First-principles data

At the r2SCAN+rVV10 level, the reaction N-H* + Ru(EtCp)2 → N-Ru(EtCp)* + EtCpH (Ru(EtCp)2 = bis(ethylcyclopentadienyl)ruthenium) at a full inhibitor layer of dichlorodimethylsilane (bound by SiMe2Cl2 + H* → SiC2H6Cl* + HCl; 2.6 per nm²) on amorphous Si₃N₄ with 4.3×10¹⁴ cm⁻² NH₂ and 4.3×10¹⁴ cm⁻² NH (1.16 nm² cell) (remark: an unconfirmed saddle; one patch of a glass that a learned potential made; the slab has a lower form) shows a transition-state Bader charge of the reacting N atom of -1.71 e, a transition-state Bader charge of the reacting H atom of 0.28 e, a transition-state Bader charge of the reacting Ru atom of 0.75 e and a transition-state Bader charge of the reacting C atom of -0.35 e.